DFT results

Compound	Space group	Method	Result
TiNbGa2As2	P4mm, No. 99	HISS	lowest optical phonon at the zone centre (negative if imaginary) 82.80 cm⁻¹
KRhO2	R3m	DD-r2SCANH	theoretical band gap 3.35 eV
SnAs	P63/mmc	M06-SX	density of states within about 0.2 eV of the Fermi level 0.190 states/eV per atom
Ti2GeSi2	Immm, No. 71	PBEsol	bulk modulus 134 GPa